Computed values

Formula; Symmetry; System; Method; Remark; Result
CuInSn; Fmm2; -; DFT (r2SCAN); -; "crystallographic density D_x 7.695 g/cm3; average nearest-neighbour interatomic distance 2.743 Å; a-axis length 8.981 Å; b 9.019 Å; c lattice constant 12.66 Å"
Sr2ScRuO6; Fm-3m; -; PBEsol+DMFT; not the ground state; "long-time d-shell moment in the paramagnet (maximum over sites) 2.328 Bohr magnetons; maximum equal-time d-shell moment 2.649 Bohr magnetons"
Fr4HgP2; R-3m; -; DFT (r2SCAN); -; calculated E_g (direct) 0.896 eV
CsRbCa2Sb2; P4mm; -; LDA (VWN); -; calculated E_g (direct) 1.476 eV
Ba2PtCoSb2; P-6m2; -; MACE-MPA-0 (machine-learned potential); -; enthalpy of formation -0.64 eV atom⁻¹
USbBi; P4/nmm; (001) in-plane biaxial strain of +3.6%, no out-of-plane cell relaxation; PET-OMat-S (machine-learned potential); -; "strain-induced change in total energy 36.07 meV per atom; half-trace of the in-plane stress tensor (compression negative) 5.145 GPa"
magnesium orthotitanate; P-3m1; -; BLYP; -; orientationally averaged effective hole mass (harmonic average) 2.696 m_0
Sc2BiSbSe6; Cm; sheared by +3% between the [001] and [010] axes; DD-PBE0; -; calculated E_g (direct) 1.383 eV
NiAuSb4; P4/mmm; -; TM; -; calculated band gap 0.00 eV
NbMnAl; P6_3/mmc; treated as non-magnetic; DFT (PBEsol); -; "a-axis length 4.328 Å; c lattice constant 5.268 Å; crystallographic density D_x 6.794 g/cm3; average nearest-neighbour interatomic distance 2.544 Å"
rhodium metal; R-3m; at 1.5 GPa; WC; -; "near-Fermi-level density of states (DOS, window half-width ≈ 0.2 eV) 1.532 states/eV per atom; average v_F 4.002 10⁵ m/s"
V3Cr3Ge2; R32; -1.6% biaxial strain parallel to (0001); DFT (r2SCAN); -; "a-axis length 6.441 Å; c lattice constant 8.134 Å; crystallographic density D_x 7.741 g/cm3; average nearest-neighbour interatomic distance 2.365 Å; shortest bond length from Cr to its first coordination sphere 2.301 Å; d_max from Cr to its first coordination shell 2.872 Å"
Rh6ZnPt; Cmmm; -; MACE-MPA-0 (machine-learned potential); -; enthalpy of formation -0.10 eV atom⁻¹
MgCdSn2O4; Cmmm; -; DFT (PBEsol); -; near-Fermi-level density of states (DOS, window half-width ≈ 0.2 eV) 0.219 states/eV per atom
Sr2WTiO6; C2/m; -2.4% strain along the [100] axis, no transverse cell relaxation; DFT (PBEsol); -; calculated band gap 0.00 eV
MgPt2Al; P4/mmm; -; rSCAN; doubtful: it includes the strain energy of another functional's geometry; enthalpy of formation -1.00 eV atom⁻¹